First-principles data

| compound | space group | functional | remark | formation energy referenced to the Cc phases of Ga$_2$BP$_3$ and Ga$_2$BSb$_3$ [meV atom⁻¹] |
|---|---|---|---|---|
| Ga2BSbP2 | P1 | PBE+D3 | doubtful: it includes the strain energy of another functional's geometry | 63.24 |
| Ga$_4$B$_2$Sb$_3$P$_3$ | #1 | LDA | - | 80.17 |